HSE06 on r2SCAN geometries run on amorphous Ga-Zn oxide (Ga:Zn = 1:1), Zn atom (bonded to 4 O; 3.26 Å from the defect) at interstitial H (charge -1; as H on metal; nearest metals Ga at 1.6 Å, Zn at 2.4 Å, Ga at 3.0 Å, Ga at 3.2 Å and Zn at 3.3 Å) (remark: such values missed their lab check; a learned potential made the glass; usually not the lowest form at this charge) finished: quadrupole coupling C_Q of ⁶⁷Zn = 19.3 MHz
HSE06 run on Mo on Si's site in a stack of amorphous SiO2 between Mo(110) electrodes with 1.8 more O per nm², 2.4 Å from the electrode's outer plane at interface 1, at a site bonded to 4 O, 8.9×10¹³ per cm² (remark: one site in one model; includes another atom's leaving its site; includes a wider rearrangement of the stack; only its sign was checked against measurements) finished: shift of the electron barrier (positive if the effective work function rises) = 0.31 eV
r2SCAN-D4//ωB97X-D3(BJ) run on vapor-phase conversion of IrF6 and SiH2Cl2 into IrClF5 and SiH2ClF by exchange of ligands (remark: not checked against measurements; strong spin-orbit coupling is left out) finished: reaction enthalpy at 298 K = -78.0 kJ/mol
rev-vdW-DF2 run on NH2 on C-precovered Mo(321) (9.0 C/nm²), surface cell area 1.11 nm² (remark: the surface itself rearranges; the layer rearranges into a higher form than its reference, and a lower one may exist; the search may have missed a lower arrangement of the layer; may include a further rebuilding of the surface) finished: shortest bond from adsorbate N to surface Mo = 2.17 Å, N-H bond length within the adsorbate = 1.02 Å
ωB97M-V//ωB97X-D3(BJ) run on reaction Fe(CO)4(g) → Fe(CO)3(g) + CO(g) (remark: not checked against measurements; a ground state's spin is unsure) finished: bond dissociation energy at 0 K = 1.27 eV
r2SCAN+rVV10 run on C2H6 adsorbed on bare cubic TaN(100), distorted, coverage 0.65 per nm², intact (remark: the thin slab distorts; the surface is metastable, as it has a lower form) finished: net Bader charge on the adsorbate = -0.03 e, work function change on adsorption = -0.19 eV
transition-state theory on ωB97M-V//r2SCAN+rVV10 run on methylated amorphous SiO2 with 2.8 Si-CH3/nm² and 1.4 OH/nm² (model of SiOCH), reaction OctSH → C8H17S* + H* (by S-H scission, opening one of the surface's Si-O bonds; OctSH = 1-octanethiol), 2.90 nm² supercell, gas pressure 10 Pa (remark: r2SCAN+rVV10 missed its lab check on sticking probabilities; one patch of a glass that a learned potential made; the product can fall back, so it assumes a further step that takes 1 s; the slab may have a lower form) finished: log10 of the net rate per site in s⁻¹, ignoring competing reactions (150 °C) = -10.7, log10 of the net rate per site in s⁻¹, ignoring competing reactions (250 °C) = -10.8, log10 of the net rate per site in s⁻¹, ignoring competing reactions (350 °C) = -11.5, log10 of the net rate per site in s⁻¹, ignoring competing reactions (450 °C) = -12.0
HSE06 on r2SCAN+rVV10 geometries run on unsupported 2-cation-layer (001) slab cleaved from ferroelectric o-ZrO2 (Pca21), polar axis along c, F⁻ added to the positive face and F substituted for O on the negative face, 1 of each per 27 Å² cell, face polarity as cut (remark: not checked against measurements; the film left that phase as it relaxed, and what it became depends on the search; rough, as the bare film leaves this phase) finished: energy change from the bare film (per pair of charges put on the faces, taking up HF and giving off H2O, negative if favorable) = -1.558 eV